DFT results

## VTaC$_{2}$ [R$\bar{3}$m], (10$\bar{1}$0) facet, 4.4 Å thick film
MACE-MPA-0 (machine-learned potential) results
surface formation energy: 3.0 J m⁻²

## theta-Al$_{2}$O$_{3}$ [C2/m], (001) facet, 21.9 Å thick film
r2SCAN+D4 results
remark: doubtful: it includes the strain energy of another functional's geometry
surface formation energy: 1.9 J m⁻²
measured: Al2O3 (phase not stated): mean surface energy = 0.9 J/m²

## B1 NbC, (001) facet, 8.9 Å thick film
PET-OMat-S (machine-learned potential) results
surface formation energy: 1.1 J m⁻²
measured: NbC (Fm-3m): mean surface energy = 2.35 J/m²

## Hf2SrBaO6 (1 0 0) [No. 121], 5.8 Å thin film
DFT (PBE) results
remark: doubtful: it includes the strain energy of another functional's geometry
surface formation energy: 1.0 J m⁻²

## InAlPSb [R3m], (11-20) surface, 8.4 Å film
DFT (PBEsol) results
surface formation energy: 0.4 J m⁻²

## Pb$_{5}$SnSe$_{6}$ [C2/m], (010) facet, 6.4 Å thick film
PBE+rVV10L results
remark: doubtful: it includes the strain energy of another functional's geometry
surface formation energy: 0.6 J m⁻²

## PdSi [Pmmn], (001) facet, 5.0 Å thick film
WC results
remark: doubtful: it includes the strain energy of another functional's geometry
surface formation energy: 1.2 J m⁻²

## NbRu$_{2}$Al [P4/mmm], (110) facet, 6.6 Å thick film
DFT (PBE) results
surface formation energy: 2.3 J m⁻²

## PtCu$_{5}$ [P$\bar{3}$m1], (10$\bar{1}$0) facet, 4.5 Å thick film
MEAM (force field) results
surface formation energy: 1.4 J m⁻²

## CoNiCu [Imm2], (100) facet, 6.1 Å thick film
DFT (PBE) results
remark: doubtful: it includes the strain energy of another functional's geometry
surface formation energy: 2.1 J m⁻²

## Pb5SSe2Te2 [R3m], (11-20) surface, 6.6 Å film
vdW-DF-C09 results
remark: doubtful: it includes the strain energy of another functional's geometry
surface formation energy: 0.7 J m⁻²

## ZrGeO4 [I41/a], (001) surface, 10.5 Å film
rigid-ion Morse (force field) results
surface formation energy: 1.4 J m⁻²

## SnGeO4 [P21212], (010) surface, 7.7 Å film
SevenNet-l3i5 (machine-learned potential) results
surface formation energy: 1.1 J m⁻²

## VWSi4 [Cmmm], (010) surface, 15.6 Å film
DFT (PBE) results
remark: doubtful: it includes the strain energy of another functional's geometry
surface formation energy: 2.3 J m⁻²

## Cd$_{4}$As$_{2}$S [P3m1], (11$\bar{2}$0) facet, 6.7 Å thick film
DFT (PBE) results
remark: doubtful: it includes the strain energy of another functional's geometry
surface formation energy: 0.2 J m⁻²

## HfTaC$_{2}$ [P4/mmm], (110) facet, 4.5 Å thick film
DFT (PBE) results
remark: doubtful: it includes the strain energy of another functional's geometry
surface formation energy: 1.7 J m⁻²

## LaPtGe [I41md], (110) surface, 7.6 Å film
DFT (PBE) results
surface formation energy: 1.0 J m⁻²

## Tc [Fm$\bar{3}$m], (001) facet, 21.3 Å thick film
PET-OMAD-S (machine-learned potential) results
surface formation energy: 3.3 J m⁻²

## KCaCO$_{3}$F [P$\bar{6}$m2], (11$\bar{2}$0) facet, 5.2 Å thick film
vdW-DF-cx results
surface formation energy: 0.6 J m⁻²

## rhombohedral Bi [R-3m], (11-20) surface, 11.5 Å film
DFT (PBE) results
surface formation energy: 0.4 J m⁻²
measured: Bi (phase not stated): mean surface energy = 0.55 J/m² (523 K)

## ScInN$_{2}$ [I4$_{1}$/amd], (001) facet, 6.8 Å thick film
DFT (PBEsol) results
surface formation energy: 1.1 J m⁻²

## W, (111) facet, 10.9 Å thick film
r2SCAN+rVV10 results
remark: doubtful: it includes the strain energy of another functional's geometry
surface formation energy: 4.1 J m⁻²
measured: W (Im-3m): mean surface energy = 2.9 J/m² (crystal-vapor)

## K$_{5}$Cl$_{3}$Br$_{2}$ [R$\bar{3}$m], (11$\bar{2}$0) facet, 4.5 Å thick film
DFT (PBEsol) results
surface formation energy: 0.2 J m⁻²

## Al$_{2}$PAs [R3m], (11$\bar{2}$0) facet, 9.9 Å thick film
PBE+D3(BJ) results
remark: doubtful: it includes the strain energy of another functional's geometry
surface formation energy: 1.0 J m⁻²